Calculations on FePdOTe [P4/nmm] with PBEsol+SOC yield a density of states within about 0.2 eV of the Fermi level of 0.795 states/eV per atom, a largest spin moment on one atom of 2.818 μB and a largest orbital moment on one atom, in size of 0.077 μB.

Calculations on Ag$_{3}$PdN [Pm$\bar{3}$m] with HSE06 yield a density of states within about 0.2 eV of the Fermi level of 0.050 states/eV per atom, a shear modulus (Hill average) of 41.88 GPa, a Young's modulus (Hill average) of 111.9 GPa, an elastic constant C11 of 199.5 GPa, an elastic constant C12 of 70.04 GPa and an elastic constant C44 of 31.07 GPa.

With HISS, we obtain for MoTa$_{4}$Nb [P3m1] a density of states within about 0.2 eV of the Fermi level of 0.885 states/eV per atom.

With HSEsol+SOC, we obtain for CdAuNi$_{2}$ [P4/mmm] (uniaxial strain ε = +1% along [100]) a density of states within about 0.2 eV of the Fermi level of 0.307 states/eV per atom and a mean Fermi velocity of 6.613 10⁵ m/s.

With HSEsol, we obtain for ordered Sr$_{0.5}$Ca$_{0.5}$Mn$_{2}$Ge$_{2}$ [Cmmm] a density of states within about 0.2 eV of the Fermi level of 0.284 states/eV per atom, a spin polarisation near the Fermi level of -29.98 % and a largest spin moment on one atom of 4.250 μB.

With WC, we obtain for WMoRu3Ag3 [Amm2] a density of states within about 0.2 eV of the Fermi level of 0.602 states/eV per atom.

With r2SCAN, we obtain for Pt2IrZn [Cmmm] (on the lattice of Pt2NiZn) a density of states within about 0.2 eV of the Fermi level of 0.608 states/eV per atom, a mean Fermi velocity of 5.912 10⁵ m/s, a Drude plasma energy (mean over directions) of 7.615 eV and a resistivity times mean free path, ρλ (mean over directions) of 6.370 10⁻¹⁶ Ω m².

Calculations on TiVW2N4 [Amm2] with PBEsol yield a density of states within about 0.2 eV of the Fermi level of 0.311 states/eV per atom, a shear modulus (Hill average) of 257.7 GPa, a Young's modulus (Hill average) of 627.0 GPa, a Poisson's ratio (Hill average) of 0.217, a longitudinal speed of sound in a polycrystal of 7.876 km/s and a transverse speed of sound in a polycrystal of 4.738 km/s.

Calculations on Hf$_{4}$AlN$_{4}$ [I4/m] with HSEsol+SOC yield a density of states within about 0.2 eV of the Fermi level of 0.363 states/eV per atom.

Calculations on HfTiC [Fmmm] (on the lattice of HfMoC) with PBEsol yield a density of states within about 0.2 eV of the Fermi level of 0.598 states/eV per atom, a Drude plasma energy (mean over directions) of 4.154 eV and a resistivity times mean free path, ρλ (mean over directions) of 11.29 10⁻¹⁶ Ω m².

With rev-vdW-DF2, we obtain for AlCuHf$_{2}$ [Amm2] a density of states within about 0.2 eV of the Fermi level of 1.047 states/eV per atom and a mean Fermi velocity of 2.702 10⁵ m/s.

With rMS-RPBEl, we obtain for Ru6ZnSi [P4/mmm] a density of states within about 0.2 eV of the Fermi level of 1.029 states/eV per atom.

With r2SCAN, we obtain for NiRu$_{2}$Mo [P$\bar{6}$m2] a density of states within about 0.2 eV of the Fermi level of 1.271 states/eV per atom, a mean Fermi velocity of 3.198 10⁵ m/s, a Drude plasma energy (mean over directions) of 6.024 eV, a Drude plasma energy (in the basal plane) of 6.322 eV, a Drude plasma energy (along c) of 5.378 eV and a resistivity times mean free path, ρλ (mean over directions) of 5.822 10⁻¹⁶ Ω m².

Calculations on ordered Hf$_{0.5}$Zr$_{0.5}$N [P6$_{3}$/mmc] with vdW-DF3-opt1 yield a density of states within about 0.2 eV of the Fermi level of 0.096 states/eV per atom.

Calculations on Pb$_{2}$Ba$_{2}$As$_{2}$O [I4/mmm] (fixed Ba$_{2}$Ca$_{2}$As$_{2}$O cell) with SOGGA yield a density of states within about 0.2 eV of the Fermi level of 0.144 states/eV per atom.

With PBEsol, we obtain for Sn$_{7}$C [Pmm2] (uniaxial strain ε = +0.75% along [001]) a density of states within about 0.2 eV of the Fermi level of 0.222 states/eV per atom, an energy relative to the unstrained cell of 0.198 meV/atom and a uniaxial stress, positive in tension of 0.313 GPa.

With r2SCAN, we obtain for LiBC [P-6m2] a density of states within about 0.2 eV of the Fermi level of 0.038 states/eV per atom.

With HSE06, we obtain for Zn$_{2}$Cu$_{2}$LaB [P4/mmm] a density of states within about 0.2 eV of the Fermi level of 0.499 states/eV per atom.

With HISS+SOC, we obtain for MgNb2Ti [P4/mmm] (on the lattice of MgZr2Ti) a density of states within about 0.2 eV of the Fermi level of 0.987 states/eV per atom and a mean Fermi velocity of 2.456 10⁵ m/s.

Calculations on SnAlY$_{6}$ [P4/mmm] (fixed Sc$_{6}$AlSn cell) with PBEsol yield a density of states within about 0.2 eV of the Fermi level of 0.940 states/eV per atom.

Calculations on Ta4MoPd [P4/mmm] with r2SCAN yield a density of states within about 0.2 eV of the Fermi level of 0.859 states/eV per atom, a Drude plasma energy (mean over directions) of 4.763 eV, a Drude plasma energy (in the basal plane) of 5.014 eV, a Drude plasma energy (along c) of 4.214 eV, a resistivity times mean free path, ρλ (mean over directions) of 10.20 10⁻¹⁶ Ω m² and a resistivity times mean free path, ρλ (in the basal plane) of 9.538 10⁻¹⁶ Ω m².

With HSE06, we obtain for Pt$_{5}$GeSi$_{3}$ [Amm2] (fixed Pt$_{5}$PdSi$_{3}$ cell) a density of states within about 0.2 eV of the Fermi level of 0.262 states/eV per atom.

Calculations on NiFeP [P$\bar{6}$2m] (strained +5.4% in shear between [11$\bar{2}$0] and [0001]) with AM05+SOC yield a density of states within about 0.2 eV of the Fermi level of 0.733 states/eV per atom, a largest spin moment on one atom of 1.426 μB and a largest orbital moment on one atom, in size of 0.030 μB.

Calculations on AgNiTi$_{4}$ [P4/mmm] (fixed Ti$_{4}$NiCu cell) with PBEsol+SOC yield a density of states within about 0.2 eV of the Fermi level of 0.596 states/eV per atom.